tetragonal TiRh4Al5 in P4/mmm, (110) surface plane, 4.2 Å film | r²SCAN+SOC (remark: doubtful: it includes the strain energy of another functional's geometry) | surface energy 2.04 J m-2
monoclinic Ca3V2O8 in C2/m, substitutional Hf on the vanadium site, 1 in 8 | AK13 | cell spin magnetic moment 1 μB | largest local magnetic moment (spin contribution) 0.672 μB
tetragonal FrAuI2Cl in I4/mmm | r2SCAN meta-GGA | atomic volume 39.7 Å3/atom
Cs3K2AuAs2 in R-3m, (11-20) surface, 6.0 Å film | HISS | VBM depth below vacuum 1.33 eV
triclinic HgHI in P1, 2D slab, 1 layer | PBEsol+D3(BJ) | CBM effective mass 0.29 mₑ
monoclinic Mg2Zn8Se2Te3S5 in Pm | PBEsol+D3(BJ) (remark: doubtful: it includes the strain energy of another functional's geometry) | mixing energy relative to MgZn4SeTe4 and MgZn4SeS4 in the R3m structure 8.152 meV per atom
monoclinic Sc3Pd2Zn7 in C2/m, neutral Sc-site vacancy (15-fold site), 36-atom cell, from the pure elements | DFT (PBEsol) | defect formation enthalpy ΔHf 1.71 eV
rhombohedral Ta4C2N in R-3m | DFT (PBEsol) | near-Fermi-level density of states (DOS, window half-width ≈ 0.2 eV) 0.305 states/eV per atom
orthorhombic Hf2ZnC in Cmcm | DFT (PBEsol) | wavenumber of the lowest-lying optical phonon at the Brillouin zone centre (negative if imaginary) 85.87 1/cm
NaLi2AcP2 in P-3m1, neutral H interstitial, 54-atom cell | rev-vdW-DF2 (remark: doubtful: the moment doesn't fit the electron count, so bands are partly filled on this k-mesh) | cell spin magnetic moment 0.748 μB | largest local magnetic moment (spin contribution) 0.092 μB
tetragonal GaAl2P2Sb in I-4m2, (100) surface plane, 4.0 Å film | r2SCAN meta-GGA | surface energy 0.62 J m-2
rhombohedral NaMoCl6 in R-3, neutral Na-site vacancy, 32-atom cell, from the pure elements | DFT (PBEsol) | defect formation enthalpy ΔHf 3.02 eV
geikielite (MgTiO3) in R-3, Ca substituting for Mg, 1 in 14 | mBEEF (remark: doubtful: it includes the strain energy of another functional's geometry) | substitution energy E_sub -0.10 eV
cubic K2TaSnO6 in Fm-3m, substitutional Sb on the Sn site, 1 in 4 | DFT (PBEsol) | substitution energy E_sub -1.01 eV
tetragonal AgHg2AlTe4 in I-42m | r2SCAN meta-GGA | lattice parameter along the a axis 6.471 Å | cell parameter along the c axis 12.62 Å
TeSe2, substitutional Bi on the Te site in a sheet, 1 in 12 | DFT (PBEsol) | conduction band minimum below the vacuum level 4.78 eV
tetragonal Cr2CoB2 in P4/mbm, (101) surface plane, 6.5 Å film | r2SCAN meta-GGA | average nearest-neighbour interatomic distance 1.989 Å | film thickness measured between the outermost atomic centers 6.042 Å | smallest interatomic separation 1.738 Å
tetragonal NiAgAl2 in P4/mmm | HSE06 hybrid DFT | calculated band gap 0.00 eV
orthorhombic In7NP6 in Imm2, neutral P-site vacancy (site 3 of 3), 28-atom cell | r²SCAN+D3(BJ) | calculated energy gap between occupied and unoccupied states 0.000 eV
orthorhombic K3F2Br in Immm, substitutional Te on the Br site, 1 in 5 | DFT (PBEsol) (remark: doubtful: two programs disagree under PBEsol) | largest local magnetic moment (spin contribution) 0.744 μB
orthorhombic ZrTi6VN4 in Amm2, neutral N-site vacancy (next to 5 Ti and 1 V), 24-atom cell | AM05 | near-Fermi-level density of states (DOS, window half-width ≈ 0.4 eV) 0.665 states/eV per atom
rhombohedral Ba2MgAu6Si in R-3m, (10-10) surface plane, 7.8 Å film | r2SCAN meta-GGA | workfunction 3.52 eV
orthorhombic ordered PtGe0.5Sn0.5 in Pmmn | DFT (PBEsol) | ΘD (elastic) 245.8 K
tetragonal CrPt in P4/mmm, (101) surface plane, 13.0 Å film | MACE-MPA-0 (machine-learned potential) (remark: not the ground state) | surface energy 1.71 J m-2